Calculated properties

Within LAK on r2SCAN geometries, SiGe (F-43m) at a substitutional Pb doping level of 7.3×10²⁰ cm⁻³ (Si-site dopant fraction x = 3.12%) (atomically ordered alloy, neutral dopants on a regular lattice, r2SCAN cell of the dopant-free crystal, SOC off) (remark: not checked against measurements) is found to have a calculated band gap of the undoped host of 1.112 eV and a calculated gap between the doped cell's filled and empty bands (at the sampled k-points) of 1.028 eV.
the aqueous cleavage of the Si-F bond of Si(SiH3)3-F (a cluster model of silicon after a halogen's etch) by water (helped by NH4⁺) (direct reaction in 1 M etchant without forming an adduct, 3 extra explicit solvent waters) was studied in LC-ωPBE-D3(BJ)/SMD//B3LYP-D4 (remark: this method missed its lab check), where its Gibbs energy of the reactant complex relative to the separated reactants (25 °C) equals 25.6 kJ/mol, its Gibbs energy of the transition state relative to the separated reactants (Si-O forms, Si-F breaks and 4 H transfers, 25 °C) equals 76.0 kJ/mol and its Gibbs energy of the product complex relative to the separated reactants (25 °C) equals 33.9 kJ/mol.
Within transition-state theory on optB88-vdW//r2SCAN+rVV10, the reaction Ru(tmm)(CO)3 → Ru(tmm)(CO)2* + CO (Ru(tmm)(CO)3 = tricarbonyl(trimethylenemethane)ruthenium) at a full inhibitor layer of 3-hexyne (bound by hexyne + H* → C6H11*; 3.0 per nm²), less one molecule per cell, on hydroxylated monoclinic ZrO2(-111), with 4.5 bridging OH per nm² (1.33 nm² cell, gas at 10 Pa) (remark: not checked against measurements; an unconfirmed saddle; the reference layer relaxed to a lower form; with estimated vibrations) is found to have a log10 of the rate constant of the reaction from the adsorbed state in s⁻¹ (250 °C) of -6.0.
the third intermediate in the aqueous cleavage of the Si-N bond of Si(OH)3-NHSiF3 (a cluster model of silicon nitride) by HF with H3O⁺ (3 further explicit waters, etchant at 1 mol/L, its parts already together, associative path; at this point: adduct) was studied in B3LYP-D4/C-PCM, where its Si-N distance (bond to the leaving group) equals 2.044 Å, its Si-F distance (new bond) equals 1.622 Å and its angle between the new bond and the bond to the leaving group equals 87 degrees.